According to HSE, orthorhombic Ir2Si (Pnma, #62) (relaxed using the r2SCAN functional, b the shortest axis and c the longest) has a mean Fermi velocity of 4.54 ×10⁵ m/s.
At the HSE06 on r2SCAN geometries level, an O atom (bonded to 2 In and 2 Zn; 3.01 Å from the defect) at interstitial H (charge -1; as H on metal; nearest metals Zn at 1.7 Å, In at 1.9 Å, Ga at 2.4 Å, Zn at 3.2 Å and In at 3.3 Å) in amorphous phase of In-Ga-Zn-O with 3:1:2 cation stoichiometry (remark: such values missed their lab check; a learned potential made the glass; usually not the lowest form at this charge) shows a quadrupole coupling C_Q of ¹⁷O of -2.66 MHz.
According to RPBE + harmonic transition-state theory on rescaled r2SCAN geometries and vibrations, O interstitial migration in hexagonal ruthenium (P63/mmc, #194) (along the slowest direction, in the (001) plane) (remark: the same calculation in r2SCAN missed its lab check on diffusivities; reaching this path from the most stable site may cost more) has a log10 of the diffusivity in m²/s (100 °C) of -23.7, a log10 of the diffusivity in m²/s (400 °C) of -15.9, a log10 of the diffusivity in m²/s (800 °C) of -12.3, an activation energy of diffusion (Arrhenius slope at 400 °C) of 1.30 eV and a log10 of the diffusion prefactor D0 in m²/s (400 °C) of -6.2.
At the PW6B95-D3(BJ)//ωB97X-D3(BJ) level, the gas-phase addition MoO2Cl2 + SiH4 → MoO(SiH3)(OH)Cl2 (remark: not checked against measurements) shows an activation enthalpy at 298 K (from separated reactants, singlet path) of 168.5 kJ/mol.
At the HSE06 on r2SCAN geometries level, an O atom (bonded to 1 In and 3 Zn; 3.19 Å from the defect) at interstitial H (charge +1; as a hydroxyl; nearest metals Zn at 2.4 Å, Zn at 2.6 Å, Zn at 2.6 Å, In at 2.7 Å and In at 2.8 Å) in amorphous InZnO_x (In/Zn = 1/2) (remark: such values missed their lab check; a learned potential made the glass) shows a quadrupole coupling C_Q of ¹⁷O of 2.06 MHz.
According to r2SCAN+rVV10, the reaction O-H* + Zr(NMe2)4 → O-Zr(NMe2)3* + HNMe2 (Zr(NMe2)4 = tetrakis(dimethylamido)zirconium) at a full inhibitor layer of bis(dimethylamino)dimethylsilane (bound by SiMe2(NMe2)2 + H* → SiC4H12N* + C2H7N; 2.3 per nm²), less one molecule per cell, on hydroxylated monoclinic ZrO2(-111), with 4.5 bridging OH per nm² (1.33 nm² cell) has a reacting H-N distance at the transition state of 1.40 Å, a reacting Zr-O distance at the transition state of 2.81 Å, a reacting O-H distance at the transition state of 1.14 Å and a reacting Zr-N distance at the transition state of 2.29 Å.
According to r2SCAN+rVV10, the etch step (*O)(*Si)(*SiF)SiF + HF(g) → (*Si)(*SiF)SiF2···*OH (HF adding across the Si-O back bond; O inserted in one of its back bonds) on (2×1) Si(100) with one fluorine atom chemisorbed on each atom of the surface dimers (A_cell = 1.18 nm²) (remark: its k-points omit Γ, so the gap may be too wide) has a highest occupied level of the slab (before the step, relative to vacuum) of -6.86 eV and a lowest unoccupied level of the slab (before the step, relative to vacuum) of -5.20 eV.
At the r²SCAN level, wurtzite AlN alloyed with Lu at 33.3% of the cation sites (σ = 0, monodomain, single SQS configuration, Al32Lu16N48) (remark: not checked against measurements) shows a piezoelectric constant e33 of 2.09 C/m², a piezoelectric constant e31 of -0.71 C/m², a piezoelectric constant e15 of -0.29 C/m² and a piezoelectric constant e31,f of a clamped film of -1.85 C/m².
According to GGA-PBEsol, polar orthorhombic (Pca21) HfO2 with Ta on 6.25% of the cation sites and N on 3.12% of the anion sites (stress-free, one quasi-random Hf30Ta2O62N2 cell, single domain, axis 1 the long one and 3 along the polarization as counted from fluorite) (remark: not checked against measurements) has an elastic constant C44 of 91 GPa, an elastic constant C55 of 92 GPa and an elastic constant C66 of 132 GPa.
At the transition-state theory on r2SCAN+rVV10 level, the reaction [C2H5O]* + Mo(PhEt)2 → [C2H5O]Mo(PhEt)* + PhEt (Mo(PhEt)2 = bis(ethylbenzene)molybdenum) at a full inhibitor layer of ethanol (bound by EtOH → C2H5O* + ½ H2; 5.9 per nm²), less one molecule per cell, on bare Mo(110) (1.54 nm² cell, gas at 10 Pa) (remark: not checked against measurements; from a constrained structure, not a true saddle; the reference layer relaxed to a lower form; with estimated vibrations) shows a log10 of the prefactor of the reaction from the adsorbed state in s⁻¹ (250 °C) of 12.5 and a log10 of the rate constant of the reaction from the adsorbed state in s⁻¹ (250 °C) of -12.4.
According to transition-state theory on optB88-vdW//r2SCAN+rVV10 (no better than guessing on published processes), the initial uptake of bis(cyclopentadienyl)dimethylhafnium after the inhibitor bis(dimethylamino)dimethylsilane (100 Pa; a full layer wherever it stays) on bare Cu(111) versus amorphous HfO2 with 6.7 OH per nm² (precursor at 10 Pa) (remark: r2SCAN+rVV10 missed its lab check on sticking probabilities; first steps on ideal surfaces, not a film's selectivity; one patch of a glass that a learned potential made; the limits are for a further step that takes 1 s or no time; this approach missed its lab check on selectivity; uptake on Cu(111) may be too high; uptake on HfO2 is rough) has a lower limit of log10 of the uptake rate on Cu(111) over that on HfO2 (150 °C) of 9.5, a lower limit of log10 of the uptake rate on Cu(111) over that on HfO2 (250 °C) of 7.6, a lower limit of log10 of the uptake rate on Cu(111) over that on HfO2 (350 °C) of 6.5, a upper limit of log10 of the uptake rate on Cu(111) over that on HfO2 (150 °C) of 15.3, a upper limit of log10 of the uptake rate on Cu(111) over that on HfO2 (250 °C) of 12.5 and a upper limit of log10 of the uptake rate on Cu(111) over that on HfO2 (350 °C) of 10.6.
According to LAK on r2SCAN geometries, an O atom (bonded to 4 In; to 3 In without the defect; 3.24 Å from the defect) at interstitial H (charge -1; as H on metal; nearest metals Zn at 1.6 Å, In at 1.9 Å, Zn at 2.4 Å, Zn at 2.7 Å and In at 2.8 Å) in amorphous InZnO_x (In/Zn = 1/1) (remark: such values missed their lab check; a learned potential made the glass; usually not the lowest form at this charge) has a quadrupole coupling C_Q of ¹⁷O of 3.50 MHz.
At the ωB97X-D3(BJ) level, gaseous SnCl(NMe2)2 (name: chlorobis(dimethylamido)tin) shows a zero-point energy of 4.485 eV.
At the r2SCAN-D4/SMD//B3LYP-D4 level, the aqueous cleavage of the Si-N bond of Si(OH)F2-NHSiH3 (a cluster model of silicon nitride) by F⁻ (3 further explicit waters, etchant at 1 mol/L, associative path) (remark: this method missed its lab check) shows a Gibbs energy of the reactant complex relative to the separated reactants (25 °C) of 4.9 kJ/mol, a Gibbs energy of the first transition state relative to the separated reactants (Si-O forms and 2 H transfers, 25 °C) of 28.4 kJ/mol, a Gibbs energy of the first intermediate relative to the separated reactants (adduct, 25 °C) of 13.1 kJ/mol, a Gibbs energy of the second transition state relative to the separated reactants (2 H transfers, 25 °C) of 21.0 kJ/mol, a Gibbs energy of the second intermediate relative to the separated reactants (adduct, 25 °C) of -3.6 kJ/mol and a Gibbs energy of the third transition state relative to the separated reactants (Si-F forms, 25 °C) of 36.7 kJ/mol.
At the transition-state theory on r2SCAN+rVV10 level, the reaction [C2H3O2]* + MoO2Br2 → Br* + [C2H3O2]MoO2Br at a full inhibitor layer of acetic acid (bound by AcOH + OH* → C2H3O2* + H2O; 3.4 per nm²) on OH-terminated amorphous SiO2 (4.1 OH nm⁻²) (in-plane cell area 1.45 nm², pressure of the gas 10 Pa) (remark: not checked against measurements; a higher saddle may lie on the way; an unconfirmed saddle; one patch of a glass that a learned potential made; the slab has a lower form; with estimated vibrations) shows a log10 of the prefactor of the reaction from the adsorbed state in s⁻¹ (400 °C) of 13.2 and a log10 of the rate constant of the reaction from the adsorbed state in s⁻¹ (400 °C) of -0.3.
At the r2SCAN+rVV10 level, the reaction MoO2Cl2 → MoO2Cl* + Cl* at a full inhibitor layer of ethanol (bound by EtOH → C2H5O* + H*; 5.1 per nm²), less one molecule per cell, on bare C54-TiSi2(001) (1.57 nm² cell) (remark: an unconfirmed saddle; other bonds change too; the inhibitors move aside, over an unknown barrier; the slab has a lower form) shows a Bader charge of the reacting Mo atom at the transition state of 1.82 e and a Bader charge of the reacting Cl atom at the transition state of -0.65 e.
According to r2SCAN+rVV10, the reaction Si-O + H2 → Si-H + H-O of one molecule with one Si-O bond in amorphous silicon oxycarbide with 9% C and no H (modelled as Si42C10O64) (at one 1.7 Å bond picked for a low transition state, with the attacked Si bonded to 3 O and 1 C, and the leaving O to 2 Si at an angle of 125° to the bond) (remark: this method missed its lab check on reaction energies; the glass is a bond-switching model) has a reaction energy (from the free gas and the empty glass, negative if favourable) of -0.38 eV.
At the LAK on r2SCAN geometries level, an O atom (bonded to 2 Ga and 1 Zn at 1.85 to 2.05 Å) in amorphous GaZnO_x (Ga/Zn = 1/2) (defect-free quenched configuration #2) (remark: such values missed their lab check; a learned potential made the glass) shows a quadrupole coupling C_Q of ¹⁷O of 5.18 MHz.
According to rev-vdW-DF2, an ordered monolayer of the amine C12H27N (R-NH2 → RNH2*, R = dodecyl) on unmodified HfO2(-111) in the monoclinic phase (areal density 2.29 nm⁻², 1-molecule supercell) has a number of gauche bonds in the tails of 0 per cell, a mean number of bonds to the surface of 1 per molecule and a bond length from the molecule's N to the surface's Hf of 2.36 Å.
According to HSE06 on r2SCAN+rVV10 geometries, antipolar orthorhombic Pbca ZrO2 with a scandium cation fraction of 6.25% and a compensating oxygen-vacancy concentration of 1.56% of O sites (relaxed lattice parameters and positions (zero stress), one Zr30Sc2O63 SQS, no configurational averaging) (remark: not checked against measurements) has a highest filled level relative to the polar Pca21 phase's (aligned at the anions) of -0.11 eV and a lowest empty level relative to the polar Pca21 phase's (aligned at the anions) of -0.06 eV.
At the transition-state theory on rev-vdW-DF2//r2SCAN+rVV10 level, the reaction O-[C5H13O2Si]* + HfCl4 → O-HfCl3* + [C5H13O2Si]Cl* at a full inhibitor layer of trimethoxy(propyl)silane (bound by Si(nPr)(OMe)3 + H* → SiC5H13O2* + CH4O; 2.0 per nm²) on OH-terminated amorphous TiO2 (4.1 OH nm⁻²) (in-plane cell area 1.46 nm², pressure of the gas 10 Pa) (remark: not checked against measurements; from a constrained structure, not a true saddle; one patch of a glass that a learned potential made; the product can fall back, so it assumes a further step that takes 1 s; the top may be a constrained point on the way into the layer; with estimated vibrations) shows a log10 of the net rate per site in s⁻¹, ignoring competing reactions (150 °C) of -9.7, a log10 of the net rate per site in s⁻¹, ignoring competing reactions (250 °C) of -10.6 and a log10 of the net rate per site in s⁻¹, ignoring competing reactions (350 °C) of -11.2.
At the r2SCAN+rVV10 level, SiF4 adsorbed on the fluorinated wurtzite ZnO(10-10) surface with a surface F density of 11.9 nm⁻² (molecular adsorption, coverage 0.75 nm⁻²) (remark: distant slab atoms move, so it may depend on the cell's size; the surface is metastable, as it has a lower form; a bond of the surface opens) shows a shortest bond from adsorbate F to surface Zn of 2.12 Å, a shortest bond from adsorbate Si to surface O of 1.66 Å and a largest change in Si-F bond length on adsorption of 0.196 Å.
At the HSE level, the Sn–N complex (Sn(Ga)–N(O)) in monoclinic IGZO (P2/m, #10) (Ga and Zn ordered in rows, charge +1, spin 1/2, on the O site with 2 Ga and 2 Zn at a mean 2.03 Å, about C1 symmetry, nucleus: Ga with 4 O at 1.86 to 2.23 Å and 1 N at 1.92 Å, 1.92 Å from the atom with the most spin) shows a quadrupole coupling eQVzz/h of ⁶⁹Ga of 17.9 MHz, a field-gradient asymmetry η of 0.19, a net spin on the atom (in its Voronoi cell) of -0.008 electrons, a net s spin on the atom (in its PAW sphere) of -0.006 electrons, a net p spin on the atom (in its PAW sphere) of -0.009 electrons and a net d spin on the atom (in its PAW sphere) of 0.003 electrons.
According to ωB97M-V//ωB97X-D3(BJ), the GeCl3 + rearranged NC4H8⁺ + 2e⁻ channel in the electron ionization of gas-phase GeCl3(NC4H8) (ligand: pyrrolidino) (remark: not checked against measurements) has a thermochemical threshold energy at 0 K of 8.22 eV.